DFT results

## OH/H-terminated Si0.5Ge0.5(100) (OH on Si and H on Ge of each dimer, alternating sides along the row), surface Si atom (bonded to 2 Si and Ge, and to O of the adsorbate; 2.8 Å below the adsorbate-free surface's top heavy atom) beside adsorbed atomic O, coverage 0.82 per nm²
r2SCAN on r2SCAN+rVV10 geometries results
remark: one random arrangement of the alloy; a bond of the surface opens
Bader atomic charge q(Si) in the electronic ground state: 1.00 e
Bader charge on Si in the core-hole state, including the charge of the hole: -0.05 e

## amorphous ternary oxide containing gallium and zinc in a mole ratio of 2 to 1, O atom (of a hydroxyl; neighbours Zn at 1.89 Å (which has 4 O), Zn at 1.89 Å (4 O); H at 0.992 Å; 0.99 Å from the defect) at interstitial H (charge +1; as a hydroxyl; nearest metals Zn at 2.3 Å, Ga at 2.4 Å, Zn at 2.5 Å, Ga at 2.7 Å and Ga at 3.2 Å)
HSE06 ΔSCF on r2SCAN geometries results
remark: a learned potential made the glass; includes a lasting rearrangement of the glass; without the cell's charged background, about 0.2 eV higher per unit of positive charge
O 1s core-level binding energy shift relative to the O average in the defect-free film: 0.69 eV

## 4H-carborundum, Ru interstitial defect, 4H polytype, charge +1, spin 1/2, about Cs symmetry, nucleus: Ru with 6 Si at 2.14 to 2.63 Å and 6 C at 2.19 to 2.35 Å, part of the defect and with the most spin
PBEsol on HSE06 geometries results
site spin magnetisation (Voronoi-cell integration): 0.391 electrons

## Mo(110) (clean surface), ordered monolayer of the phosphonic acid C11H26NO3P (R-PO(OH)2 → RPO3H* + ½ H2, R = 11-aminoundecyl), 4.77 molecules per nm², 1 per cell
optB88-vdW on rev-vdW-DF2 geometries results
remark: this kind of calculation missed its lab check; such changes were mostly too negative; noisy by about 0.05 eV; its size may be too small, as electrons can leak through the layer
overlayer-induced change in work function ΔW: -3.28 eV